Simulation summary

Crystal & Space group & Case & Method & Remark & me* [m_0] \\
\hline
yttrium gallium nitride YGaN2 & R-3m & - & PW91 & - & 0.42 \\
cadmium manganese telluride Cd3MnTe4 & Pmm2 & +1.5% (001) biaxial strain & r2SCAN+rVV10 & - & 0.14 \\
tungsten molybdenum sulfide WMo2S6 & P3m1 & - & GFN1-xTB (tight binding) & doubtful: it relaxed to a cell whose proportions differ from the given one's by over 8% & 0.84 \\
hafnium titanium oxide HfTi3O8 & C2/m & +1.5% [010] uniaxial strain & PBE & doubtful & 0.91 \\
gallium aluminum nitride GaAlN2 & Cm & - & r2SCAN & - & 0.26 \\
Be3ZnS3Se & R3m & - & PBE+D3 & - & 0.39 \\
ZrSiC2 & Cm & - & LDA & doubtful & 1.80 \\
MgPbSSe & R3m & -1.6% (11-20) biaxial strain & LDA & - & 0.26 \\
ZrHf3O8 & P-4m2 & - & PBEsol & - & 0.70 \\
Zr3Si3N8 & R3 & - & PBEsol & - & 1.07 \\
antifluorite Li2Te & Fm-3m & - & PW91 & - & 0.36 \\
MnGeO4 & Cmmm & +2% biaxial strain in the (001) plane, other dimensions held & PBE & doubtful: the gap is so narrow that the bands may be inverted & 0.40 \\
SnGeS4 & I-4 & +1.6% [100] uniaxial strain & mBJ & - & 0.56 \\
Pb3AsPO8 & R3m & at 4 gigapascals & r2SCAN & - & 0.60 \\
Li2TaAsO6 & R3 & - & PBE & - & 0.72 \\
tantalum oxide Ta2O5 & Pmmn & - & vdW-DF & - & 0.42 \\